compound & system & functional & remark & result \\
\hline
amorphous indium gallium zinc oxide with an atomic ratio of In:Ga:Zn = 3:2:1 & O atom (bonded to 1 In, 1 Ga and 1 Zn; 2.55 Å from the defect) at an O vacancy holding two H (charge 0; as two H on metals; the missing O was bonded to 2 In and 1 Zn; nearest metals In at 2.0 Å, Zn at 2.3 Å, In at 2.4 Å, Ga at 2.8 Å and Ga at 3.4 Å) & HSE06 on r2SCAN geometries & such values missed their lab check; a learned potential made the glass & ¹⁷O NMR quadrupolar coupling parameter C_Q 5.69 MHz \\
AlN:La (8.33 cat%), layered hexagonal structure with the layers fixed flat & clamped to the wurtzite phase's (0001) plane at -3% biaxial strain, one quasi-random Al44La4N48 cell & r2SCAN+rVV10 & - & Al effective coordination number 3.4; mean bond length around Al 1.813 Å; La effective coordination number 3.1; mean bond length around La 2.236 Å; N effective coordination number 3.2; mean bond length around N 1.815 Å \\